Calculated properties

crystal  symmetry  case  theory  remark  result
triclinic CaLaFeSbO<sub>6</sub>(1-11)  P1, No. 1  outermost layer half a layer of O, subsurface O, from the bulk band edges  r2SCAN+U  -  VBM depth below vacuum 4.3 eV
wurtzite aluminum nitride  -  complex of yttrium incorporated on the aluminum sublattice and zirconium incorporated on the aluminum sublattice (YAl–ZrAl)  DFT-r2SCAN  -  binding energy of the complex ((Y<sub>Al</sub>–Zr<sub>Al</sub>)<sup>•</sup> from Y<sub>Al</sub><sup>×</sup> + Zr<sub>Al</sub><sup>•</sup>, positive if bound) 0.00 eV; binding energy of the complex ((Y<sub>Al</sub>–Zr<sub>Al</sub>)<sup>×</sup> from Y<sub>Al</sub><sup>×</sup> + Zr<sub>Al</sub><sup>×</sup>, positive if bound) 0.28 eV; binding energy of the complex ((Y<sub>Al</sub>–Zr<sub>Al</sub>)′ from Y<sub>Al</sub><sup>×</sup> + Zr<sub>Al</sub>′, positive if bound) 0.61 eV
monoclinic ordered Sb<sub>2</sub>Se<sub>1.5</sub>S<sub>1.5</sub>  P2<sub>1</sub>/m, No. 11  vacant sulfur site (VS), site 2e at 0.06 0.25 0.88  r2SCAN+rVV10 with HSE06 band edges  further charges may be stable  ZPL (h⁺ capture at q = -2) 1.06 eV; lattice relaxation energy for hole capture by the -2 charge state 0.38 eV; ⟨ħω⟩ (h⁺ capture, initial q = -2) 17 meV; lower-bound estimate of the Huang–Rhys parameter S for hole trapping in charge state -2 22.6; classical activation energy for non-radiative capture of a hole by the defect with charge -2 0.31 eV; peak emission energy E<sub>em</sub> for hole capture at charge -2 (if radiative) 0.69 eV
monoclinic InGaZnO<sub>4</sub> (IGZO)  P2/m, No. 10  vacant oxygen site (VO), an ordered alloy  DFT-HSE06  shallow levels aren't counted  q<sub>max</sub> (most positive stable charge) 2 e; lowest charge at which the defect is stable 0 e